transition-state theory on optB88-vdW//r2SCAN+rVV10 (no better than guessing on published processes) run on bare Mo(110) versus 4H-SiC(0001), with one OH on each top Si atom, initial uptake of MoOCl4 with no inhibitor, p_precursor = 10 Pa (remark: r2SCAN+rVV10 missed its lab check on sticking probabilities; first steps on ideal surfaces, not a film's selectivity; this approach missed its lab check on selectivity; uptake on Mo(110) may be too high; uptake on hydroxylated SiC may be too high) finished: log10(rate on Mo(110) / rate on hydroxylated SiC) at 250 °C = 10.0, log10(rate on Mo(110) / rate on hydroxylated SiC) at 400 °C = 9.0, log10(rate on Mo(110) / rate on hydroxylated SiC) at 550 °C = 8.3